Mg3N2 in Ia-3, (111) surface by DFT-r2SCAN -> ionization potential (IP) 3.5 eV